Simulation summary

According to PBEsol, orthorhombic CoGa2Hf (Cmcm, No. 63) ((100) in-plane biaxial strain of +2%, no out-of-plane cell relaxation) has a N(E) within ~0.2 eV of EF of 0.444 states/eV per atom, a strain energy of 11.79 meV per atom and an average of the two in-plane principal stresses (tension taken as positive) of 6.141 GPa.